compound & space group & system & functional & principal ¹⁷O hyperfine value (smallest in size) [MHz] & principal ¹⁷O hyperfine value (middle in size) [MHz] & principal ¹⁷O hyperfine value (largest in size) [MHz] & core-polarization part of the isotropic ¹⁷O hyperfine coupling [MHz] \\
\hline
monoclinic hafnium oxide & P2$_1$/c, No. 14 & calcium substitutional on hafnium neighboring a carbon substitutional on oxygen ($\mathrm{Ca_{Hf}}$–$\mathrm{C_{O}}$), charge 0, spin 1, on the O site with 3 Hf at a mean 2.08 Å, about C1 symmetry, nucleus: O with 4 Hf at 2.10 to 2.28 Å, 2.57 Å from the atom with the most spin & hybrid DFT (HSE06) & -10.1 & -10.3 & -19.4 & 2.08 \\